{"formula": "Co2Ba4P3Cl3", "sg": "#12", "xc": "PBEsol", "mean distance from the Co site to its 2 nearest neighbours [Å]": 2.080}
{"formula": "H4CoO2Cl2", "sg": "C2/m", "xc": "PBEsol", "mean distance from the Co site to its 2 nearest neighbours [Å]": 1.968}